Computed values

With r²SCAN + transition-state theory with a kT/h prefactor, we obtain for a Si dangling bond (backed by three C) near the interface of Al2O3 on 4H-SiC(0001) (0.8 Å into the 4H-SiC from interface 1, the Si face, (0001), of 4H-SiC against Al2O3, total charge 0, reaction: Si• + HF → Si-F + H) (remark: one path at one site in one model; a route with other bond changes is lower; not checked against measurements) a log10 of the zero-point-corrected forward rate per second (at 125 °C) of 3.5, a log10 of the zero-point-corrected forward rate per second (at 400 °C) of 7.6, a log10 of the zero-point-corrected reverse rate per second (at 125 °C) of 3.2 and a log10 of the zero-point-corrected reverse rate per second (at 400 °C) of 7.4. With r²SCAN+rVV10 + transition-state theory with a kT/h prefactor, we obtain for a regular Si-O bond near the interface of nitrided SiO2 on 4H-SiC(11-20) (0.7 Å into the amorphous SiO2 from interface 1, total charge 0, reaction: Si-O + H2O → Si-OH + H-O) (remark: one path at one site in one model; may include a change elsewhere in the stack; not checked against measurements) a log10 of the zero-point-corrected forward rate per second (at 125 °C) of -0.9, a log10 of the zero-point-corrected forward rate per second (at 400 °C) of 5.0, a log10 of the zero-point-corrected reverse rate per second (at 125 °C) of 10.8 and a log10 of the zero-point-corrected reverse rate per second (at 400 °C) of 11.9. With r²SCAN+rVV10 + transition-state theory with a kT/h prefactor, we obtain for a Si dangling bond (backed by two Ge and one O) near the interface of HfO2/SiO2 on Si0.75Ge0.25(001) strained to Si (0.4 Å into the Si0.75Ge0.25 from interface 4, the lower (001) face of Si0.75Ge0.25 against SiO2, total charge 0, reaction: Si-H + NH3 → Si-NH2 + H2) (remark: one path at one site in one model; not checked against measurements) a log10 of the zero-point-corrected forward rate per second (at 125 °C) of -19.8 and a log10 of the zero-point-corrected forward rate per second (at 400 °C) of -6.2. Calculations on an As_2O≡Ga• centre near the interface of Al2O3 on cation-terminated In0.5Ga0.5As(001) (0.5 Å into the In0.5Ga0.5As from interface 2, the lower cation-terminated (001) face of In0.5Ga0.5As against Al2O3, total charge 0, reaction: Ga-H + H2O → Ga-OH + H2) with HISS + transition-state theory with a kT/h prefactor (remark: one path at one site in one model; an end point may not be fully relaxed; more than one step, with one saddle converged; not checked against measurements) yield a log10 of the zero-point-corrected forward rate per second (at 125 °C) of 2.1 and a log10 of the zero-point-corrected forward rate per second (at 400 °C) of 6.8. With HSE06 + transition-state theory with a kT/h prefactor, we obtain for an O vacancy near the interface of SiO2 on Si(001) (0.0 Å into the Si from interface 1, total charge 0, reaction: Si-Si + H2 → Si-H + H-Si) (remark: one path at one site in one model; the reactants have a lower arrangement; not checked against measurements) a log10 of the zero-point-corrected forward rate per second (at 125 °C) of -5.1 and a log10 of the zero-point-corrected forward rate per second (at 400 °C) of 2.5. With HISS + transition-state theory with a kT/h prefactor, we obtain for an N vacancy near the interface of SiO2 on polar GaN surfaces (5.9 Å into the GaN from interface 2, the N face, (000-1), of GaN against SiO2, total charge +2, reaction: H in the N vacancy → the vacancy + H on a nearby anion) (remark: one path at one site in one model; not checked against measurements) a log10 of the zero-point-corrected forward rate per second (at 125 °C) of -19.2, a log10 of the zero-point-corrected forward rate per second (at 400 °C) of -5.9, a log10 of the zero-point-corrected reverse rate per second (at 125 °C) of -3.9 and a log10 of the zero-point-corrected reverse rate per second (at 400 °C) of 3.2. With HSE06 + transition-state theory with a kT/h prefactor, we obtain for an N vacancy near the interface of SiO2 on the polar faces of Al0.25Ga0.75N (1.3 Å into the Al0.25Ga0.75N from interface 1, the metal face, (0001), of Al0.25Ga0.75N against SiO2, total charge +2, reaction: H in the N vacancy → the vacancy + H on a nearby anion) (remark: one path at one site in one model; may include a change elsewhere in the stack; not checked against measurements) a log10 of the zero-point-corrected forward rate per second (at 125 °C) of -5.1, a log10 of the zero-point-corrected forward rate per second (at 400 °C) of 2.5, a log10 of the zero-point-corrected reverse rate per second (at 125 °C) of -12.5 and a log10 of the zero-point-corrected reverse rate per second (at 400 °C) of -1.9. With r²SCAN+rVV10 + transition-state theory with a kT/h prefactor, we obtain for an unsaturated bond on a Ge atom bonded to three other Ge atoms, close to the interface of GeO2 on Ge(001) (1.5 Å into the Ge from interface 2, total charge 0, reaction: Ge• + HF → Ge-F + H) (remark: one path at one site in one model; the released atom ends up bonded, not free; more than one step, with one saddle converged; the reactants have a lower arrangement; not checked against measurements) a log10 of the zero-point-corrected forward rate per second (at 125 °C) of -0.4 and a log10 of the zero-point-corrected forward rate per second (at 400 °C) of 5.3. Calculations on a regular In-O bond near the boundary between an amorphous SiO2 layer and its amorphous InGaZnO4 underlayer (model 2) (0.4 Å into the amorphous SiO2 from interface 1, total charge 0, reaction: In-O + H2O → In-OH + H-O) with RPBE + transition-state theory with a kT/h prefactor (remark: one path at one site in one model; the bonds that change differ from those named; an end point may not be fully relaxed; the start differs between HSE06 and r2SCAN; not checked against measurements) yield a log10 of the zero-point-corrected forward rate per second (at 125 °C) of -3.4 and a log10 of the zero-point-corrected forward rate per second (at 400 °C) of 3.5. With HISS + transition-state theory with a kT/h prefactor, we obtain for V_S near the a-Al2O3/1L-MoS2 interface (1.5 Å into the monolayer MoS2 from interface 1, total charge +1, reaction: H in the S vacancy → the vacancy + H on a nearby anion) (remark: one path at one site in one model; an end point may not be fully relaxed; not checked against measurements) a log10 of the zero-point-corrected forward rate per second (at 125 °C) of -11.0 and a log10 of the zero-point-corrected forward rate per second (at 400 °C) of -1.0. Calculations on Si_2O≡Si dangling bond near the interface in Si(001)/SiO2/HfO2 (0.6 Å into the Si from interface 1, the upper (001) face of Si against SiO2, total charge +1, reaction: Si-H + H on an anion → bare Si + H2) with HSE06 + transition-state theory with a kT/h prefactor (remark: one path at one site in one model; this method missed its lab check) yield a log10 of the zero-point-corrected forward rate per second (at 125 °C) of 10.6, a log10 of the zero-point-corrected forward rate per second (at 400 °C) of 11.8, a log10 of the zero-point-corrected reverse rate per second (at 125 °C) of 9.8 and a log10 of the zero-point-corrected reverse rate per second (at 400 °C) of 11.3. Calculations on a regular O atom near the interface of amorphous Al2O3 on bixbyite In2O3(001) (3.1 Å into the amorphous Al2O3 from interface 2, total charge +1, reaction: O-H → H on another O, sought towards the channel's middle) with HISS + transition-state theory with a kT/h prefactor (remark: one path at one site in one model; may include a change elsewhere in the stack; not checked against measurements) yield a log10 of the zero-point-corrected forward rate per second (at 125 °C) of 5.5 and a log10 of the zero-point-corrected forward rate per second (at 400 °C) of 8.7.